First-principles data

Crystal, Symmetry, System, Theory, Remark, Isotropic part of the ¹⁷O hyperfine tensor [MHz], "Axial component of the ¹⁷O hyperfine tensor, (A∥ − A_iso)/2 [MHz]"
α-quartz silicon dioxide, P3₂21, "H–O complex (Hᵢ–Oᵢ), charge 0, spin 1/2, about C1 symmetry, nucleus: O with 2 Si at 1.60 to 1.61 Å, 2.32 Å from the atom with the most spin", r²SCAN on HSE06 geometries, in a test radical the isotropic part was over 25% off the all-electron value, -35.7, -13.2